## Na₂ZrS₃ (C2/m), gap: HSE06, wavelength: 193, period: 100, width: 30, height: 150
Meep, on r2SCAN with the gap of HSE06 results
wire-grid extinction ratio at 193 nm: 26.6 dB
wire-grid transmittance at 193 nm: 28 %